Ti4Sn2N [I4/mmm] was studied in r2SCAN, where its per-atom electron population of the occupied N(2p) states equals 4.1 and its occupied N 2p band centre relative to EF equals -5.76 eV. Na2MnNpSe4 [P2/m, no. 10] was studied in HSE06, where its calculated energy gap equals 1.60 eV. Within r2SCAN, Y2Pd3GaSn4 [P-4m2, no. 115] is found to have a bare plasma frequency ωpl of 3.82 eV, a root-mean-square Fermi velocity of 7.03 ×10⁵ m/s, a product of resistivity and mean free path of 25.1 ×10⁻¹⁶ Ω m², a lowest plasma frequency ωp of 2.26 eV, a largest principal plasma frequency of 4.40 eV and a figure of merit ρλ along the optimal transport axis of 19.6 ×10⁻¹⁶ Ω m². SrLaCu2Sb2 [P-3m1, no. 164] was studied in r²SCAN+rVV10, where its PDOS(EF) of strontium 4d orbitals per eV per atom of Sr equals 0.38, its PDOS(EF) of lanthanum 5d orbitals per eV per atom of La equals 1.18, its PDOS(EF) of lanthanum 4f orbitals per eV per atom of La equals 0.079, its PDOS(EF) of copper 3d orbitals per eV per atom of Cu equals 0.040, its PDOS(EF) of antimony 5s orbitals per eV per atom of Sb equals 0.002 and its PDOS(EF) of antimony 5p orbitals per eV per atom of Sb equals 0.095. Ca4Au3Sb [I4/mmm, no. 139] was studied in r2SCAN, where its dNN(Ca–Au) equals 3.11 Å and its dNN(Ca–Sb) equals 3.21 Å. Within r²SCAN shifted to the HSE06 gap + spin-orbit coupling, WS2 [P-6m2, no. 187] is found to have a calculated absorption onset relative to the band gap of 0.23 eV, a photon energy hν at the 10 per micron onset of direct absorption of 2.53 eV, an optical absorption coefficient for vertical transitions at a wavelength of 589 nm of 3.3 per μm and an ideal solar cell efficiency for a 0.5 μm thick absorber with direct absorption only of 18.8 %. Within r2SCAN, Mg6NiIn3 [Pnnm, no. 58] is found to have a per-atom electron population of the occupied Ni(3d) states of 9.2, an occupied Ni 3d band centre relative to EF of -1.48 eV, a per-atom electron population of the occupied In(5s) states of 1.5, an occupied In 5s band centre relative to EF of -5.51 eV, a per-atom electron population of the occupied In(5p) states of 3.1 and an occupied In 5p band centre relative to EF of -2.74 eV. Within r²SCAN+U, Rb3MnO4 [C2, no. 5] is found to have a spontaneous magnetization of 0.14 T. MnCoGe [P4/nmm] was studied in r2SCAN, where its EFG Vzz (Mn) equals -3.33 ×10²¹ V/m², its EFG asymmetry parameter η at the Mn site equals 0.00, its magnitude of the Mn quadrupole coupling constant equals 26.6 MHz, its highest Mn NQR frequency equals 7.98 MHz, its EFG Vzz (Co) equals -0.93 ×10²¹ V/m² and its EFG asymmetry parameter η at the Co site equals 0.00. Within r2SCAN, Li4OsO5 [I4/m, no. 87] is found to have a splitting between the top valence band and the next same-spin band of 0.02 eV. CuCo(SO4)2 [P21/c, no. 14] was studied in r²SCAN+U, where its C11 equals 106 GPa, its C12 equals 69.0 GPa, its C13 equals 37.6 GPa, its C22 equals 171 GPa, its C23 equals 58.0 GPa and its C33 equals 107 GPa. Hf2InC MAX phase [P63/mmc] was studied in r2SCAN, where its G equals 101 GPa, its Young's modulus (Y) equals 244 GPa, its Poisson's ratio equals 0.21, its D_calc equals 11.4 g/cm3, its incompressibility K equals 139 GPa and its universal anisotropy equals 0.06. Measurements on it find a density of 11.57 g/cm³ (theoretical density from lattice parameters). Within r²SCAN+rVV10, C16H10ClCuN5O [P-1] is found to have a dNN(Cu–O) of 1.89 Å. Within r²SCAN+rVV10, Sc2Te3 [Fddd] is found to have a me* along a of 0.37 m_0, a me*[001] of 0.39 m_0 and an electron effective mass along b of 0.42 m_0. Within r²SCAN shifted to the HSE06 gap, Rb2NaCo(CN)6 [P21/c, no. 14] is found to have a refractive index in the long-wavelength limit of 1.60, an electronic dielectric constant of 2.56, an optical constant n at 589 nm of 1.62, a long-wavelength birefringence of 0.008, an optical birefringence at 589 nm of 0.009 and a Vd of 52. Within r2SCAN, Ni5InSi [P4/mmm, no. 123] is found to have an average net Bader charge per Ni atom of -0.23 e, an average net Bader charge per In atom of 0.52 e and an average net Bader charge per Si atom of 0.62 e.